DFT results

1. crystalline Ti₃HfC₄/a-HfSiO₄ interface, interfacial oxygen 7 nm⁻²: r2SCAN (remark: a learned potential made the glass) workfunction of the detached gate metal 4.889 eV
2. tetragonal Ca₃BN₃(110)/monoclinic Y₂SiO₅(11-1) interface: r2SCAN+rVV10 interfacial work of separation 1.33 J m-2, minimum distance across the interface d_min 2.19 angstrom, interface dipole potential step ΔV 0.03 eV
3. crystalline Be₃Ni/a-HfSiO₄ interface, interfacial oxygen 4.5 nm⁻²: r2SCAN (remark: a learned potential made the glass; this method failed its lab check) effective metal work function 3.843 eV
4. GaN(0001) with an Y₅Sn₃ overlayer: r2SCAN interfacial energy γ 0.12 J m-2